DFT results

| compound | symmetry | functional | ΔEf [eV atom⁻¹] |
|---|---|---|---|
| Y3SiC | Pm-3m | r2SCAN meta-GGA | -0.62 |